Computed values

## Zr2CoNiSi2 in C2/m, monoclinic, +1.5% uniaxial deformation along [100]
HSE12s results
calculated E_gap: 0.00 eV

## InAl6As3Sb4 in R3m, rhombohedral, at the lattice parameters of InGa6As3Sb4
hybrid DFT (HSE06) results
calculated minimum direct energy gap: 0.602 eV

## SrVS3 in Cmc21, orthorhombic
WC results
calculated E_gap: 0.00 eV

## Co2InBi2 in P21/m
DFT (PBEsol) results
volumetric mass density: 11.05 g cm⁻³
average nearest-neighbor distance: 2.625 Å
length of lattice vector a: 5.119 Å
lattice constant b: 4.089 Å
c lattice constant: 9.397 Å
β angle of the conventional unit cell: 96.06 degrees